compound & case & functional & remark & harmonic wavenumber ν̃ of the highest-frequency guest mode in a rigid glass matrix [cm-1] & 2nd highest guest harmonic frequency in the frozen-host approximation [cm-1] & harmonic vibrational frequency of the guest's 3rd highest mode with the glass atoms frozen [cm-1] \\
\hline
Y$_{2}$Si$_{2}$O$_{7}$ in the amorphous state & one Ne atom, lowest-energy interstitial site of one cell, centre 2.56 Å from the nearest pristine host atom, shortest contact with the host Ne···O 2.64 Å, static configuration & r²SCAN+rVV10 & a learned potential made the glass & 190 & 100 & 80 \\